{"compound": "clean AlN(10-10)", "system": "reaction C3H8(g) → CH(CH3)2* + H* (dissociative adsorption; CH(CH3)2 goes to the Al atom and H to the N atom) at two bonded surface atoms (bare Al and bare N), 1.23 nm² cell", "method": "r2SCAN+rVV10", "Bader charge of the reacting Al atom at the transition state [e]": 2.49, "Bader charge of the reacting N atom at the transition state [e]": -2.28, "Bader charge of the reacting C atom at the transition state [e]": -0.48, "Bader charge of the reacting H atom at the transition state [e]": 0.28}